DFT results

## the reaction WH2* + H* → WH* + H2* on W(110)
r2SCAN+rVV10//rev-vdW-DF2 results
remark: this method puts whole depositions too far uphill
reaction energy with each species adsorbed separately: 1.43 eV

## Mo (110), bare, reaction MoCl5 → MoCl4* + Cl* at a full inhibitor layer of 2,2,6,6-tetramethyl-3,5-heptanedione (enol) (bound by Hthd → C11H19O2* + ½ H2; 1.3 per nm²), less one molecule per cell,, surface cell area 1.54 nm²
r2SCAN+rVV10 results
remark: not checked against measurements
E(adsorbed products) − E(separated reactants): -7.71 eV

## a-Al₂O₃ slab with 7.2 surface OH per nm², reaction O-[C3H9Si]* + MoOF4 → O-MoOF3* + [C3H9Si]F at a full inhibitor layer of (dimethylamino)trimethylsilane (bound by SiMe3(NMe2) + H* → SiC3H9* + C2H7N; 2.7 per nm²), surface cell area 1.11 nm²
r2SCAN+rVV10 results
remark: not checked against measurements; one patch of a glass that a learned potential made; the slab has a lower form
E(adsorbed products) − E(separated reactants): -1.38 eV
ΔE_r for non-interacting reactants going to non-interacting products: -0.98 eV

## the reaction CHOH* → COH* + H* on Ir(211)
r2SCAN+rVV10//rev-vdW-DF2 results
remark: not checked against measurements
reaction energy with each species adsorbed separately: -0.68 eV

## decomposition step of surface-bound cyclic CCCH₂CH₂CHCHCH₂CH to cyclic CCCH₂CH₂CCHCH₂CH plus adsorbed H on Ru(0001)
RPBE//rev-vdW-DF2 results
remark: not checked against measurements
reaction energy with each species adsorbed separately: -0.08 eV

## amorphous Si₃N₄ film surface with NH₂ and NH site densities of 4.3 and 4.3 nm⁻², respectively, reaction [C5H7O2]* + RuCpEt(CO)2 → [C5H7O2]Ru(C5H5)Et(CO)* + CO (RuCpEt(CO)2 = dicarbonyl(cyclopentadienyl)(ethyl)ruthenium) at a full inhibitor layer of acetylacetone (enol) (bound by Hacac + NH2* → C5H7O2* + NH3; 3.4 per nm²), surface cell area 1.16 nm²
optB88-vdW//r2SCAN+rVV10 results
remark: not checked against measurements; its edge-sharing tetrahedra may be unusually reactive; one patch of a glass that a learned potential made; the slab has a lower form
E(adsorbed products) − E(separated reactants): 1.03 eV
ΔE_r for non-interacting reactants going to non-interacting products: 1.04 eV

## a-TiO₂ slab with 4.1 surface OH per nm², reaction O-H* + Ru(PhEt)(Et-chd) → O-Ru(PhEt)(Et-chd·H)* (Ru(PhEt)(Et-chd) = (1-ethyl-1,4-cyclohexadiene)(ethylbenzene)ruthenium), surface cell area 1.46 nm²
optB88-vdW//r2SCAN+rVV10 results
remark: not checked against measurements; one patch of a glass that a learned potential made
energy change from isolated reactants to adsorbed products, surface annealed: -1.81 eV

## *CH₃CH(CH₂)NC(CH₃)NCH(CH₃)CH₃ + *O → *CH₃CH(CH)NC(CH₃)NCH(CH₃)CH₃ + *OH on Co(0001)
RPBE//rev-vdW-DF2 results
remark: not checked against measurements
reaction energy with each species adsorbed separately: 0.06 eV

## surface reaction Al(C₂H₅)₂F_ads → Al(C₂H₅)₂_ads + F_ads on NiAl(110), Al/Ni termination
optB88-vdW//rev-vdW-DF2 results
remark: this method puts whole depositions too far uphill
reaction energy with each species adsorbed separately: 0.62 eV

## *RhO(CH₂CHCHCH₂) → *Rh(CH₂CHCHCH₂) + *O over Rh(211)
rev-vdW-DF2 results
remark: this method puts whole depositions too far uphill
reaction energy with each species adsorbed separately: -0.20 eV

## BHOC(CH₃)(CHC(CH₃)(O))* → BH* + acac* on Cu(111), acac: acetylacetonate
RPBE//rev-vdW-DF2 results
remark: not checked against measurements
reaction energy with each species adsorbed separately: 0.69 eV

## surface reaction SiCH₃* + H* → CH₄* + Si* on the Si-terminated NiSi₂(111) surface
rev-vdW-DF2 results
remark: not checked against measurements
reaction energy with each species adsorbed separately: -0.07 eV

## methylated amorphous SiO2 (a model of SiOCH), with 2.8 Si-CH3 and 1.4 OH per nm², reaction OH* + toluidine → C7H8N* + H2O (toluidine = p-toluidine), 1.45 nm² cell
HSE06-D3(BJ)//r2SCAN+rVV10 results
remark: not checked against measurements; one patch of a glass that a learned potential made; the slab may have a lower form
E(adsorbed products) − E(separated reactants): -0.29 eV
ΔE_r for non-interacting reactants going to non-interacting products: 0.03 eV
energy required to desorb the gaseous product: 0.32 eV

## reaction Al(CH3CH(CH2)CH3)(Me-amd)* → Al(CH3CH(CH2)CH3)* + Me-amd* on Al-terminated RuAl(100), Me-amd: N,N'-dimethylacetamidinate
optB88-vdW//rev-vdW-DF2 results
remark: this method puts whole depositions too far uphill
reaction energy with each species adsorbed separately: 0.63 eV

## bare C54-TiSi₂(001) slab, reaction MoO2Cl2 → MoOCl* + O* + Cl* (in which further bonds part too), surface cell area 1.57 nm²
r2SCAN+rVV10 results
remark: not checked against measurements; other bonds change too; the slab has a lower form
energy change from isolated reactants to adsorbed products, surface annealed: -6.13 eV

## 7 at.% F-doped silica glass (SiOF) modeled as Si₃₆F₈O₆₈, reaction Si-F + NH3 → Si-NH2 + HF of one molecule with one Si-F bond, at one 1.58 Å bond picked for a low transition state, with the attacked Si bonded to F at 1.58, O at 1.60, O at 1.61 and O at 1.62 Å, and the leaving F to Si at 1.58 Å, the 1st of 2 such
r2SCAN on r2SCAN+rVV10 geometries results
remark: the same calculation in r2SCAN+rVV10 missed its lab check on reaction energies; the glass is a bond-switching model
reaction energy (relative to the gas-phase molecule and pristine glass, by-product in the gas phase, negative if exothermic): 0.79 eV

## Ta(CH₃)₂Cl₂(a) → Ta(CH₃)₂Cl(a) + Cl(a) on the Si-terminated (101̄2) face of TaSi₂
RPBE//rev-vdW-DF2 results
remark: this method puts whole depositions too far uphill; the surface itself rearranges
reaction energy with each species adsorbed separately: -0.68 eV

## otherwise H-covered Si(001)-2×1, with one Sn atom in the nearest like top site that isn't bonded to the site, reaction Cl* + H* → HCl(g) (recombinative desorption) at neighbouring atoms of two dimers in one row (Si-Cl and Si-H), 2.36 nm² cell
rev-vdW-DF2//r2SCAN+rVV10 results
remark: not checked against measurements
energy change of reaction, final state = separated products: 3.11 eV

## the reaction cyclo[CH(SiH)CHCHCHCH]* → cyclo[CH(Si)CHCHCHCH]* + H* on Si-terminated IrSi(011) (axes b < a < c)
optB88-vdW//rev-vdW-DF2 results
remark: not checked against measurements
reaction energy with each species adsorbed separately: 0.16 eV

## bond scission in CH₃CH* to give CH₃* and CH* on a β-Mo₂N(001) slab terminated by Mo and N atoms
optB88-vdW//rev-vdW-DF2 results
remark: not checked against measurements
reaction energy with each species adsorbed separately: -0.59 eV

## 4H-SiC(0001) with single-bilayer steps and hydrogen passivation everywhere but the reaction site, reaction F* + H* → HF(g) (recombinative desorption) at two neighbouring atoms of a step's edge (C-F and C-H), 2.62 nm² supercell
rev-vdW-DF2//r2SCAN+rVV10 results
remark: not checked against measurements; its electronic state is in doubt; other bonds change too; the surface rearranged as it relaxed
ΔE_r to the adsorbed product state, prior to desorption: 2.50 eV
energy of desorption of the gaseous product: 0.24 eV

## reaction OH* → H* + O* on Mo/Si-terminated tetragonal MoSi2(110)
r2SCAN+rVV10//rev-vdW-DF2 results
remark: not checked against measurements
reaction energy with each species adsorbed separately: -0.36 eV

## fragmentation of adsorbed Ta(CH₃)Br₄ into TaBr₄ and CH₃ adspecies on Al-terminated Al₃Ta(110)
r2SCAN+rVV10//rev-vdW-DF2 results
remark: this method puts whole depositions too far uphill
reaction energy with each species adsorbed separately: -0.73 eV

## amorphous phase of Ta₂O₅, reaction Ta-O + H2O → Ta-OH + H-O of one molecule with one Ta-O bond, single typical site: bond length 1.81 Å, Ta under attack with 5 O neighbors, departing O with 2 Ta neighbors and a bond angle of 141°
r2SCAN on r2SCAN+rVV10 geometries results
remark: the same calculation in r2SCAN+rVV10 missed its lab check on reaction energies; a learned potential made the glass; the search is unsure in glasses with a metal; the attacked bond doesn't fully break
overall reaction energy from the free gas molecule and guest-free glass to the product (negative if downhill): 0.21 eV